Calculations on Fe7Co6Ni in P2/m, no. 10 (+1% biaxial strain in the (001) plane) with GGA-PBE yield a longest Co–X distance (X = first-shell neighbor) of 2.490 Å and an ε_zz (z normal to the (001) plane) of -1.033 %.
Calculations on FeCoNi2 in Pmma (+1.6% biaxial strain in the (001) plane) with GGA-PBEsol yield a longest Co–X distance (X = first-shell neighbor) of 2.499 Å and an ε_zz (z normal to the (001) plane) of -0.988 %.
With r²SCAN, we obtain for CoPt3Si4 in Pm, no. 6 (+0.5% biaxial strain in the (001) plane) a longest Co–X distance (X = first-shell neighbor) of 2.885 Å and an ε_zz (z normal to the (001) plane) of -0.422 %.
Calculations on HfWCo in Fmmm (-0.75% biaxial strain in the (100) plane) with GGA-PBEsol yield a longest Co–X distance (X = first-shell neighbor) of 2.594 Å and an ε_zz (z normal to the (100) plane) of 0.657 %.
With GGA-PBE, we obtain for Sc3CoBC3 in Cm, no. 8 (+0.75% uniaxial strain along [100]) a longest Co–X distance (X = first-shell neighbor) of 2.190 Å and a mean lateral strain ε_lat of -0.175 %.
Calculations on MnFe2CoNi2 in P2/m (+0.8% uniaxial strain along [010]) with GGA-PBE yield a longest Co–X distance (X = first-shell neighbor) of 2.934 Å and a mean lateral strain ε_lat of -0.300 %.
With GGA-PBEsol, we obtain for Fe2CoNi in Pmmm (-0.5% uniaxial strain along [010]) a longest Co–X distance (X = first-shell neighbor) of 2.509 Å.
Calculations on Fe4Co2PtNi in Amm2, no. 38 (-2.4% uniaxial strain along [100]) with GGA-PBEsol yield a longest Co–X distance (X = first-shell neighbor) of 2.887 Å and a mean lateral strain ε_lat of 0.820 %.
With GGA-PBE, we obtain for CoPdSi2 in P2_1, no. 4 (-1.6% biaxial strain in the (001) plane) a longest Co–X distance (X = first-shell neighbor) of 2.919 Å and an ε_zz (z normal to the (001) plane) of 2.377 %.
Calculations on VCoSi in Pnma, no. 62 with GGA-PBE yield a longest Co–X distance (X = first-shell neighbor) of 2.280 Å.
With GGA-PBEsol, we obtain for CoPt2NiSi4 in Pm, no. 6 (-2% uniaxial strain along [001]) a longest Co–X distance (X = first-shell neighbor) of 2.413 Å and a mean lateral strain ε_lat of 0.684 %.
Calculations on FeCoB2 in Pmc2_1, no. 26 (+2.4% uniaxial strain along [001]) with GGA-PBE yield a longest Co–X distance (X = first-shell neighbor) of 2.153 Å and a mean lateral strain ε_lat of -0.729 %.
With GGA-PBE, we obtain for Co3NiSi8 in Pmmm, no. 47 a longest Co–X distance (X = first-shell neighbor) of 2.331 Å.
Calculations on Co3Pd in C2/m, no. 12 (+0.75% biaxial strain in the (001) plane) with GGA-PBEsol yield a longest Co–X distance (X = first-shell neighbor) of 2.737 Å.
Calculations on FeCo3 in Pmm2 (-1% biaxial strain in the (001) plane) with GGA-PBEsol yield a longest Co–X distance (X = first-shell neighbor) of 2.492 Å and an ε_zz (z normal to the (001) plane) of 0.912 %.
Calculations on RhCo3 in Pmm2, no. 25 (-3% uniaxial strain along [001]) with GGA-PBE yield a longest Co–X distance (X = first-shell neighbor) of 2.631 Å and a mean lateral strain ε_lat of 0.937 %.
With GGA-PBE, we obtain for MgCoO2 in Cm, no. 8 (+0.5% biaxial strain in the (100) plane) a longest Co–X distance (X = first-shell neighbor) of 2.009 Å and an ε_zz (z normal to the (100) plane) of -0.534 %.
Calculations on Co6HfZr2Si6 in C2/m, no. 12 (+1% biaxial strain in the (100) plane) with GGA-PBE yield a longest Co–X distance (X = first-shell neighbor) of 2.254 Å and an ε_zz (z normal to the (100) plane) of -0.770 %.
With GGA-PBEsol, we obtain for cobalt aluminide (CoAl) in Cm, no. 8 (-1% biaxial strain in the (010) plane) a longest Co–X distance (X = first-shell neighbor) of 2.848 Å and an ε_zz (z normal to the (010) plane) of 0.885 %.
With GGA-PBEsol, we obtain for VCo2NiSi2 in P21/m (-0.5% uniaxial strain along [001]) a longest Co–X distance (X = first-shell neighbor) of 2.748 Å and a mean lateral strain ε_lat of 0.194 %.
With GGA-PBE, we obtain for Fe4Co in Fmmm, no. 69 (-2% uniaxial strain along [010]) a longest Co–X distance (X = first-shell neighbor) of 2.460 Å and a mean lateral strain ε_lat of 0.596 %.
With GGA-PBE, we obtain for Co5Pd3Si2Ge2 in Pmm2, no. 25 (at 3 GPa) a longest Co–X distance (X = first-shell neighbor) of 2.808 Å and a volumetric change of -1.586 %.
Calculations on CoNi3Ge2Si2 in Pm (+1.5% biaxial strain in the (001) plane) with GGA-PBEsol yield a longest Co–X distance (X = first-shell neighbor) of 2.902 Å and an ε_zz (z normal to the (001) plane) of -1.442 %.
With GGA-PBEsol, we obtain for WMnCo2P2 in Pmn2_1, no. 31 (+3% biaxial strain in the (100) plane) a longest Co–X distance (X = first-shell neighbor) of 2.324 Å and an ε_zz (z normal to the (100) plane) of -3.352 %.
Calculations on CoPd3GeSi3 in Pm, no. 6 (at 4 GPa) with GGA-PBE yield a longest Co–X distance (X = first-shell neighbor) of 2.455 Å and a volumetric change of -2.434 %.
Calculations on CoZrN2Cl in F222, no. 22 (+2.4% biaxial strain in the (001) plane) with GGA-PBEsol yield a longest Co–X distance (X = first-shell neighbor) of 1.774 Å and an ε_zz (z normal to the (001) plane) of -2.251 %.
With GGA-PBE, we obtain for W2Co2CS in Pmn21 (+2% uniaxial strain along [010]) a longest Co–X distance (X = first-shell neighbor) of 2.089 Å and a mean lateral strain ε_lat of -1.494 %.
Calculations on Co2PtNi in C2/m, no. 12 (+2.4% biaxial strain in the (001) plane) with GGA-PBEsol yield a longest Co–X distance (X = first-shell neighbor) of 2.655 Å and an ε_zz (z normal to the (001) plane) of -2.388 %.
Calculations on dicobalt germanide (Co2Ge) in Pnma, no. 62 (-2.25% uniaxial strain along [100]) with GGA-PBE yield a longest Co–X distance (X = first-shell neighbor) of 2.755 Å and a mean lateral strain ε_lat of 0.576 %.
Calculations on NiCoB2 in P2_1/m, no. 11 (-0.5% uniaxial strain along [100]) with GGA-PBEsol yield a longest Co–X distance (X = first-shell neighbor) of 2.131 Å and a mean lateral strain ε_lat of 0.167 %.
Calculations on W2Rh3Co3 in Amm2, no. 38 (+3% uniaxial strain along [001]) with GGA-PBEsol yield a longest Co–X distance (X = first-shell neighbor) of 2.817 Å and a mean lateral strain ε_lat of -0.786 %.
With GGA-PBE, we obtain for RhCo2Ni in Pmm2 (+1.2% uniaxial strain along [010]) a longest Co–X distance (X = first-shell neighbor) of 2.619 Å and a mean lateral strain ε_lat of -0.296 %.